Calculated properties

| Compound | Space group | Case | Functional | Remark | min. optical phonon freq. at Γ (imag. as negative) [cm^-1] |
|---|---|---|---|---|---|
| MnCo4Al2Cd | Pmmm | - | PET-OMat-S (machine-learned potential) | - | 71.34 |
| PuIr3B2 | P6/mmm | +2.4% (0001) biaxial strain | DFT-r2SCAN | doubtful | 75.38 |
| Pb3Cd3S2Se4 | P-3m1 | - | DFT-r2SCAN | - | 31.05 |
| ScZrP2 | P4/mmm | - | DFT-PBEsol | - | 138.7 |